DFT results

When the gas-phase reaction BiH2(CF3) → BiH2 + CF3 is calculated with r2SCAN-D4//PBE0-D3(BJ) (remark: not checked against measurements), the bond dissociation enthalpy (BDE) at 298 K is 187.5 kJ/mol.